Calculated properties

| formula | space group | functional | slope of Eg versus pressure [meV/GPa] | calculated V(dE_g/dV) [eV] | calculated hydrostatic deformation potential of the lowest direct gap (dE/d ln V) [eV] | bulk modulus [GPa] |
|---|---|---|---|---|---|---|
| tetragonal CsIn3 | I-4m2, #119 | r2SCAN meta-GGA | 64.5 | -1.63 | -1.95 | 25.4 |